Relaxed structures from a DFT study of the reaction O-H* + Sn(tBu)(NMe2)3 → O-Sn(tBu)(NMe2)2* + HNMe2 (first ligand exchange) on hydroxylated rutile SnO2(110), with 4.7 terminal OH and 4.7 bridging OH per nm²

They can include metastable forms and reference structures, such as a clean host or a free molecule. Learned potentials proposed many of the starting structures, and made any amorphous part.

A slab (C8H44N2O108Sn49), relaxed in r2SCAN+rVV10 with the first 90 atoms held:
211
Lattice="11.7086 0 0 4.0184 10.9974 0 0 0 35" pbc="T T F"
H 0.828 0.143 6.003
H 3.453 1.976 6.006
H 6.062 3.806 6
H 8.692 5.643 6.003
H 11.317 7.475 6.007
H 13.927 9.304 6.001
O 2.922 1.295 6.444
O 5.537 3.125 6.444
O 8.164 4.962 6.444
O 10.786 6.794 6.445
O 13.402 8.622 6.445
O 4.319 10.459 6.444
H 6.565 1.755 6.693
H 9.187 3.588 6.692
H 11.807 5.422 6.694
H 2.718 7.256 6.695
H 5.341 9.089 6.694
H 7.963 10.921 6.693
O 7.095 1.01 7.107
O 9.716 2.843 7.107
O 12.337 4.676 7.109
O 3.249 6.51 7.108
O 5.871 8.343 7.108
O 8.492 10.176 7.108
O 9.669 0.12 8.24
O 12.29 1.953 8.241
O 3.202 3.786 8.242
O 5.824 5.619 8.24
O 8.445 7.452 8.241
O 11.066 9.284 8.242
Sn 2.659 1.777 8.392
Sn 5.279 3.61 8.392
Sn 7.901 5.443 8.391
Sn 10.522 7.275 8.392
Sn 13.143 9.109 8.392
Sn 4.056 10.942 8.392
Sn 8.5 1.793 8.464
Sn 11.122 3.626 8.466
Sn 2.034 5.459 8.466
Sn 4.655 7.292 8.465
Sn 7.277 9.125 8.466
Sn 9.898 10.958 8.466
O 4.719 1.633 8.638
O 7.339 3.466 8.635
O 9.961 5.299 8.638
O 12.582 7.132 8.639
O 3.494 8.965 8.635
O 6.116 10.798 8.637
O 7.262 0.776 9.745
O 9.883 2.609 9.745
O 12.504 4.442 9.746
O 3.417 6.274 9.745
O 6.038 8.107 9.745
O 8.659 9.94 9.746
O 11.658 0.071 10.449
O 2.571 1.904 10.45
O 5.192 3.738 10.449
O 7.813 5.571 10.449
O 10.434 7.403 10.45
O 13.055 9.236 10.45
Sn 1.314 0.911 11.747
O 5.114 1.058 11.712
Sn 3.936 2.744 11.747
O 7.735 2.891 11.712
Sn 6.556 4.577 11.747
O 10.356 4.724 11.713
Sn 9.178 6.41 11.747
O 12.977 6.557 11.713
Sn 11.799 8.243 11.747
O 3.89 8.39 11.713
Sn 14.42 10.076 11.748
O 6.511 10.223 11.714
Sn 7.173 0.905 11.802
Sn 9.794 2.737 11.802
Sn 12.415 4.57 11.802
Sn 3.328 6.403 11.802
Sn 5.949 8.236 11.802
Sn 8.57 10.069 11.802
O 9.226 0.759 11.857
O 11.847 2.592 11.857
O 2.76 4.425 11.857
O 5.381 6.258 11.858
O 8.002 8.091 11.858
O 10.623 9.924 11.857
O 2.657 1.782 13.054
O 5.278 3.615 13.054
O 7.899 5.448 13.054
O 10.52 7.281 13.055
O 13.141 9.114 13.055
O 4.054 10.947 13.054
O 7.115 0.977 13.847
O 9.74 2.816 13.846
O 12.359 4.648 13.844
O 3.283 6.465 13.844
O 5.908 8.3 13.846
O 8.532 10.132 13.852
O 9.639 0.166 15.03
O 12.263 2.004 15.027
O 5.797 5.663 15.05
O 8.42 7.495 15.048
Sn 11.698 0.019 15.1
Sn 2.599 1.844 15.115
Sn 8.466 1.844 15.149
Sn 5.225 3.681 15.096
O 3.168 3.825 15.062
Sn 7.852 5.516 15.098
Sn 13.705 5.512 15.141
Sn 4.626 7.346 15.142
Sn 10.474 7.353 15.099
Sn 7.245 9.177 15.149
Sn 13.102 9.189 15.111
O 11.044 9.331 15.07
Sn 5.841 0.013 15.164
O 4.658 1.695 15.193
O 7.286 3.533 15.193
Sn 11.087 3.677 15.154
O 9.91 5.366 15.193
O 12.533 7.202 15.198
O 3.448 9.022 15.168
O 6.071 10.856 15.17
O 7.206 0.858 16.444
O 9.829 2.689 16.449
O 12.448 4.536 16.448
O 3.361 6.36 16.436
O 5.986 8.192 16.457
O 8.592 10.007 16.468
O 11.635 0.121 17.12
O 5.13 3.806 17.147
O 2.49 1.92 17.185
O 7.763 5.658 17.156
O 10.385 7.48 17.158
O 13.068 9.307 17.178
O 5.058 1.117 18.223
O 7.688 2.964 18.264
O 10.301 4.791 18.28
O 12.944 6.627 18.291
O 3.871 8.433 18.349
Sn 3.884 2.773 18.415
Sn 6.525 4.613 18.417
Sn 9.151 6.457 18.435
Sn 11.787 8.309 18.416
O 6.464 10.237 18.414
Sn 1.231 0.93 18.525
Sn 7.113 0.987 18.497
Sn 9.754 2.798 18.509
Sn 12.364 4.649 18.503
Sn 3.285 6.458 18.471
Sn 5.905 8.29 18.51
Sn 8.531 10.14 18.528
Sn 14.432 10.168 18.495
O 9.159 0.817 18.642
O 5.362 6.281 18.624
O 10.608 9.963 18.634
O 11.821 2.674 18.65
O 2.735 4.466 18.652
O 7.968 8.118 18.747
O 2.699 1.758 19.818
O 5.3 3.564 19.773
O 7.932 5.4 19.801
O 10.575 7.241 19.782
O 13.153 9.084 19.816
O 4.014 10.987 19.761
H 3.231 1.029 20.242
H 5.834 2.808 20.175
H 8.467 4.631 20.18
H 11.111 6.493 20.184
H 13.671 8.355 20.234
O 6.79 1.438 20.451
O 9.457 3.296 20.461
O 12.126 5.134 20.467
O 3.103 6.89 20.47
O 8.419 10.699 20.46
O 5.513 8.207 20.643
H 4.653 7.712 20.658
H 6.133 0.792 20.769
H 8.926 2.605 20.883
H 11.596 4.446 20.894
H 2.595 6.189 20.903
H 8.184 9.972 21.088
H 5.106 5.438 21.57
H 8.658 7.079 21.837
H 15.394 10.172 21.752
H 9.915 8.291 22.042
H 6.767 5.218 22.12
C 5.73 5.296 22.453
C 8.997 7.891 22.484
Sn 6.038 8.353 22.617
N 7.989 8.945 22.557
C 15.416 10.245 22.839
H 5.449 4.331 22.897
H 11.128 0.282 23.087
H 3.408 6.679 23.071
H 9.328 10.467 23.079
H 14.646 9.59 23.279
N 5.048 9.971 23.341
C 5.534 6.395 23.484
H 9.247 7.478 23.472
C 8.399 10.023 23.453
H 7.637 10.803 23.474
C 4.072 6.483 23.915
H 3.772 5.524 24.358
H 7.492 6.117 24.412
H 8.586 9.674 24.479
C 6.439 6.185 24.694
H 3.907 7.26 24.665
C 5.123 10.134 24.783
H 0.911 0.185 25.044
H 6.169 5.24 25.182
H 6.12 9.886 25.159
H 4.389 9.525 25.337
H 6.331 6.978 25.439

A slab (C8H44N2O108Sn49), relaxed in r2SCAN+rVV10 with the first 90 atoms held:
211
Lattice="11.7086 0 0 4.0184 10.9974 0 0 0 35" pbc="T T F"
H 0.828 0.143 6.003
H 3.453 1.976 6.006
H 6.062 3.806 6
H 8.692 5.643 6.003
H 11.317 7.475 6.007
H 13.927 9.304 6.001
O 2.922 1.295 6.444
O 5.537 3.125 6.444
O 8.164 4.962 6.444
O 10.786 6.794 6.445
O 13.402 8.622 6.445
O 4.319 10.459 6.444
H 6.565 1.755 6.693
H 9.187 3.588 6.692
H 11.807 5.422 6.694
H 2.718 7.256 6.695
H 5.341 9.089 6.694
H 7.963 10.921 6.693
O 7.095 1.01 7.107
O 9.716 2.843 7.107
O 12.337 4.676 7.109
O 3.249 6.51 7.108
O 5.871 8.343 7.108
O 8.492 10.176 7.108
O 9.669 0.12 8.24
O 12.29 1.953 8.241
O 3.202 3.786 8.242
O 5.824 5.619 8.24
O 8.445 7.452 8.241
O 11.066 9.284 8.242
Sn 2.659 1.777 8.392
Sn 5.279 3.61 8.392
Sn 7.901 5.443 8.391
Sn 10.522 7.275 8.392
Sn 13.143 9.109 8.392
Sn 4.056 10.942 8.392
Sn 8.5 1.793 8.464
Sn 11.122 3.626 8.466
Sn 2.034 5.459 8.466
Sn 4.655 7.292 8.465
Sn 7.277 9.125 8.466
Sn 9.898 10.958 8.466
O 4.719 1.633 8.638
O 7.339 3.466 8.635
O 9.961 5.299 8.638
O 12.582 7.132 8.639
O 3.494 8.965 8.635
O 6.116 10.798 8.637
O 7.262 0.776 9.745
O 9.883 2.609 9.745
O 12.504 4.442 9.746
O 3.417 6.274 9.745
O 6.038 8.107 9.745
O 8.659 9.94 9.746
O 11.658 0.071 10.449
O 2.571 1.904 10.45
O 5.192 3.738 10.449
O 7.813 5.571 10.449
O 10.434 7.403 10.45
O 13.055 9.236 10.45
Sn 1.314 0.911 11.747
O 5.114 1.058 11.712
Sn 3.936 2.744 11.747
O 7.735 2.891 11.712
Sn 6.556 4.577 11.747
O 10.356 4.724 11.713
Sn 9.178 6.41 11.747
O 12.977 6.557 11.713
Sn 11.799 8.243 11.747
O 3.89 8.39 11.713
Sn 14.42 10.076 11.748
O 6.511 10.223 11.714
Sn 7.173 0.905 11.802
Sn 9.794 2.737 11.802
Sn 12.415 4.57 11.802
Sn 3.328 6.403 11.802
Sn 5.949 8.236 11.802
Sn 8.57 10.069 11.802
O 9.226 0.759 11.857
O 11.847 2.592 11.857
O 2.76 4.425 11.857
O 5.381 6.258 11.858
O 8.002 8.091 11.858
O 10.623 9.924 11.857
O 2.657 1.782 13.054
O 5.278 3.615 13.054
O 7.899 5.448 13.054
O 10.52 7.281 13.055
O 13.141 9.114 13.055
O 4.054 10.947 13.054
O 7.115 0.977 13.847
O 9.74 2.816 13.846
O 12.359 4.648 13.844
O 3.283 6.465 13.844
O 5.909 8.3 13.846
O 8.532 10.132 13.852
O 9.639 0.166 15.031
O 12.263 2.004 15.027
O 5.797 5.663 15.05
O 8.42 7.495 15.048
Sn 11.698 0.019 15.1
Sn 2.599 1.844 15.115
Sn 8.466 1.844 15.149
Sn 5.225 3.681 15.096
O 3.168 3.825 15.062
Sn 7.852 5.516 15.098
Sn 13.705 5.511 15.141
Sn 4.626 7.346 15.142
Sn 10.474 7.352 15.099
Sn 7.245 9.176 15.149
Sn 13.102 9.189 15.111
O 11.045 9.331 15.07
Sn 5.841 0.013 15.163
O 4.658 1.695 15.194
O 7.286 3.533 15.194
Sn 11.087 3.677 15.154
O 9.91 5.366 15.193
O 12.533 7.202 15.198
O 3.448 9.021 15.168
O 6.072 10.856 15.17
O 7.206 0.857 16.444
O 9.829 2.689 16.45
O 12.448 4.536 16.448
O 3.362 6.36 16.436
O 5.986 8.192 16.457
O 8.592 10.006 16.468
O 11.635 0.121 17.12
O 5.129 3.806 17.147
O 2.49 1.92 17.185
O 7.763 5.658 17.156
O 10.385 7.48 17.158
O 13.068 9.307 17.178
O 5.058 1.117 18.223
O 7.687 2.964 18.263
O 10.301 4.791 18.282
O 12.944 6.626 18.291
O 3.871 8.432 18.35
Sn 3.884 2.773 18.415
Sn 6.524 4.612 18.417
Sn 9.151 6.456 18.435
Sn 11.787 8.309 18.415
O 6.465 10.236 18.414
Sn 1.231 0.929 18.525
Sn 7.113 0.986 18.497
Sn 9.755 2.797 18.509
Sn 12.364 4.649 18.503
Sn 3.285 6.458 18.471
Sn 5.905 8.289 18.511
Sn 8.531 10.14 18.528
Sn 14.432 10.168 18.495
O 9.159 0.817 18.642
O 5.362 6.281 18.625
O 10.608 9.963 18.634
O 11.821 2.674 18.651
O 2.735 4.465 18.652
O 7.968 8.118 18.747
O 2.7 1.757 19.819
O 5.3 3.564 19.773
O 7.932 5.4 19.801
O 10.576 7.241 19.781
O 13.153 9.084 19.816
O 4.015 10.986 19.761
H 3.232 1.028 20.242
H 5.834 2.808 20.175
H 8.467 4.631 20.18
H 11.111 6.493 20.184
H 13.67 8.355 20.234
O 6.791 1.438 20.45
O 9.454 3.293 20.461
O 12.126 5.135 20.467
O 3.103 6.891 20.47
O 8.42 10.698 20.46
O 5.514 8.208 20.643
H 4.653 7.714 20.658
H 6.136 0.792 20.77
H 8.92 2.603 20.88
H 11.597 4.447 20.895
H 2.596 6.19 20.904
H 8.187 9.969 21.087
H 5.099 5.439 21.572
H 8.655 7.066 21.838
H 15.4 10.179 21.756
H 9.918 8.274 22.042
H 6.758 5.214 22.12
C 5.722 5.295 22.454
C 8.998 7.878 22.484
Sn 6.041 8.352 22.616
N 7.994 8.936 22.556
C 15.426 10.253 22.843
H 5.438 4.332 22.9
H 11.142 0.29 23.092
H 3.405 6.685 23.068
H 9.339 10.454 23.074
H 14.655 9.601 23.286
N 5.058 9.974 23.342
C 5.529 6.396 23.484
H 9.246 7.465 23.473
C 8.409 10.014 23.45
H 7.65 10.797 23.472
C 4.068 6.489 23.914
H 3.763 5.534 24.36
H 7.485 6.113 24.415
H 8.597 9.664 24.476
C 6.433 6.183 24.695
H 3.904 7.27 24.661
C 5.138 10.135 24.783
H 0.934 0.188 25.047
H 6.16 5.237 25.18
H 6.133 9.879 25.157
H 4.401 9.531 25.338
H 6.324 6.974 25.442
